Simulation summary

Q: What does r²SCAN+rVV10 with HSE06 band edges give for Fm-3m Cu(110) on Cmcm Al2TiO5(010) (remark: this method failed a lab check: a barrier's change between two metals on one substrate)?
A: The electron barrier height is 0.55 eV and the hole barrier height is 4.17 eV.

Q: What does r²SCAN with HSE06 band edges give for TiC on ZnO(000-1) (remark: this method failed its lab check)?
A: The electron barrier height is -1.02 eV and the hole barrier height is 3.52 eV.